DFT results

HSE06 hybrid DFT gives the Nb-Ti-Mo compound Nb2TiMo (#216) a calculated bandgap energy of 0.00 eV.
r²SCAN+rVV10 predicts that P2 Pb2 Te5 (#164) has an electron band mass of 0.13 mₑ.
HSE12s gives Hg2SnGeAs4 (I-42m) a density of states within about 0.2 eV of the Fermi energy of 0.035 states/eV per atom.
HSE06 hybrid DFT predicts that the cadmium zinc oxide CdZn3O4 (#160) has a mean atomic volume of 12.9 Å^3/atom.